DFT results

At the r²SCAN level, the (0001) surface of TaRh3 (P63/mmc) (6.6 Å film) shows a surface energy σ of 2.64 J/m^2.